crystal	symmetry	system	method	remark	result
non-crystalline Al₂O₃ carrying 7.2 fluorine atoms per nm² of surface	-	C atom (bonded to H and 2 C; one of 5 alike) of intact adsorbed aniline, adsorbate coverage of 0.90 per nm²	r2SCAN on r2SCAN+rVV10 geometries	one small patch, and a learned potential made the glass; the surface is metastable, as it has a lower form; a bond of the surface opens	ground-state q_Bader(C) -0.07 e; Bader charge on core-ionised C, counting the hole's positive charge -1.23 e; adsorbate's uptake of Bader electrons in response to core ionisation (overstates the charge transfer) 0.07; initial-state ΔBE(C 1s) range across like atoms (max − min) 0.19 eV
AlN(10-10), with one NH2 on each top Al and one H on each top N	-	band of the C-H stretch of CH2 bonded to C and N (the 3rd highest in wavenumber of 3 such; 4 modes per cell) at the reacting site after the step N-H* + Hf(NEtMe)4 → N-Hf(NEtMe)3* + HNEtMe, 0.9 nm² cell	PBEsol	not checked against measurements; the product may have lower forms; rough, from few k-points	integrated IR absorption intensity per cell, summed over both in-plane polarisations 640 km/mol
rocksalt-structured Al₀.₈₃Sc₀.₁₇N with substitutional Gd at a cation fraction of 12.5%	-	fully relaxed, single Al₃₄Sc₈Gd₆N₄₈ SQS	HSE06 on r2SCAN+rVV10 geometries	not checked against measurements; 4f levels left out	valence-band maximum relative to that of the wurtzite phase, aligned at the anions 1.01 eV; conduction-band offset relative to the wurtzite phase, aligned at the anions -1.00 eV
hydrogen interstitial defect in amorphous In-Ga-Zn oxide of metal composition In:Ga:Zn = 1:1:2	-	N = 162 atoms, sample 5, EF − E_CBM = 0, with respect to ½H₂	HSE06 (relaxed in HSE06)	a learned potential made the glass; not checked against measurements; includes a lasting rearrangement of the glass	lowest formation energy over all sites for a hydroxyl next to two trapped electrons at charge -1 0.46 eV
adsorbed HCOOH on amorphous InGaZnO₄ at an OH coverage of 6.9 groups per nm²	-	non-dissociative adsorption, θ = 0.86 nm⁻²	r2SCAN+rVV10	not checked against measurements; one small patch, and a learned potential made the glass; the surface is metastable, as it has a lower form	adsorption energy (negative if bound) -1.24 eV
non-crystalline In–Ga–Zn oxide with [In]:[Ga]:[Zn] = 1:3:2	-	Zn atom (bonded to 5 O; 3.73 Å from the defect) at interstitial H (charge -1; as a hydroxyl; nearest metals Ga at 2.4 Å, Zn at 2.6 Å, In at 2.9 Å, Zn at 3.0 Å and Zn at 3.0 Å)	r2SCAN	such values missed their lab check; a learned potential made the glass; metals trap two of the electrons, and in HSE06 such forms are almost never as stable as charge +1; includes a lasting rearrangement of the glass	⁶⁷Zn C_Q -17.2 MHz; η (EFG) 0.72
COOH* → CO* + OH* on the Al-terminated γ-TiAl (110) surface	-	-	harmonic transition-state theory on r2SCAN+rVV10//rev-vdW-DF2	the same calculation in rev-vdW-DF2 missed its lab check on barriers; the slab's lower magnetic state isn't used	log10 of the forward rate constant in s⁻¹ at 200 °C 12.6; log10 of the forward rate constant in s⁻¹ at 300 °C 12.7; log10 of the forward rate constant in s⁻¹ at 400 °C 12.8; log10 of the reverse rate coefficient in s⁻¹ per surface site at 300 °C, for unit coverages of the reacting species -0.8
cyclo[CCCHCHCHCH] adsorbed on Ir(111)	-	-	r2SCAN+rVV10//rev-vdW-DF2	the same calculation in rev-vdW-DF2 missed its lab check	ΔEf [CH₄(g)/H₂(g) reference] 6.61 eV
m-HfO₂(1̄11) fluorinated to 18.3 F per nm²	-	reaction Hf* + 4 F* + Hhfac(g) → Hf vacancy + HfF3(hfac)(g) + HF(g) at a top Hf atom (originally bonded to already come out onto the surface, 6.3 Å from its site, and has 6 F), restructured surface, 1.31 nm² supercell	ωB97M-V//r2SCAN+rVV10	r2SCAN+rVV10 missed its lab check on which materials etch; the surface has many rebuilt forms, and lower ones may exist; the surface is metastable, as it has a lower form	net reaction energy per atom removed 2.77 eV
amorphous silicon nitride with excess silicon and 13 at.% incorporated H (SiN:H, simulated as Si₅₂N₅₆H₁₆)	-	reaction Si-Si + H2O → Si-OH + H-Si of one molecule with one Si-Si bond, at one 2.37 Å bond picked for a low product, with the attacked Si bonded to 3 N and 1 Si, and the leaving Si to 3 N and 1 Si at angles of 98°, 98° and 117° to the bond	r2SCAN+rVV10	this method missed its lab check on reaction energies; the glass is a bond-switching model	ΔG_rxn (25 °C, each gas at 1 bar) -2.53 eV; ΔG_rxn (400 °C, each gas at 1 bar) -1.89 eV; ΔG_rxn (900 °C, each gas at 1 bar) -1.08 eV
the reaction H2* + Cl* → HCl* + H* on Al-terminated Al3Ta(110)	-	-	harmonic transition-state theory on rev-vdW-DF2	this method missed its lab check on barriers	log10 k_fwd (s⁻¹ per site, unit coverages) at 200 °C -4.3; log10 k_fwd (s⁻¹ per site, unit coverages) at 300 °C -1.8; log10 k_fwd (s⁻¹ per site, unit coverages) at 400 °C 0.0; log10 of the reverse rate coefficient in s⁻¹ per surface site at 300 °C, for unit coverages of the reacting species 12.7
the reaction H2O2* → 2 OH* on Ni(111)	-	-	RPBE//rev-vdW-DF2	the saddle is mainly another motion than the bond's breaking	activation barrier relative to the adsorbed reactant 0.09 eV; ETS relative to the gas-phase reactant 0.05 eV
NaHg	Cmcm	r2SCAN structure, axes c < a < b	HSE06	-	ballistic conductance per unit area across the (111) plane 0.466 ×10¹⁵ S/m²
La_Ga substitutional defect at the 180° DW on (101̄0) in wz-GaN	-	zigzag inversion domain boundary (IDB*), charge state q = 0, one defect per 99 Å² of wall	HSE06 on r2SCAN+rVV10 geometries	not checked against measurements	defect–domain-wall binding energy (positive = attractive) 0.131 eV; energy difference between the two domains (absolute value) 0.000 eV
non-crystalline In–Ga–Zn oxide with [In]:[Ga]:[Zn] = 3:1:1	-	In atom (bonded to 5 O; 3.21 Å from the defect) at interstitial H (charge -1; as a hydroxyl; nearest metals In at 2.6 Å, In at 2.6 Å, In at 3.2 Å, Ga at 3.3 Å and Zn at 3.7 Å)	r2SCAN	not checked against measurements; a learned potential made the glass; metals trap two of the electrons, and in HSE06 such forms are almost never as stable as charge +1; without the cell's charged background, about 0.2 eV higher per unit of positive charge; with the core hole its sign may differ	initial-state In 1s core-level binding energy shift relative to the In average in the defect-free film 0.27 eV; In 1s binding energy shift in the initial-state approximation, relative to the same atom without the defect 0.14 eV
rocksalt-structured ZnO with substitutional Ca at a cation fraction of 8.33%	-	fully relaxed, single Zn₄₄Ca₄O₄₈ SQS	HSE06 on r2SCAN+rVV10 geometries	this method missed its lab check	calculated electronic band gap (counting any defect levels) 3.00 eV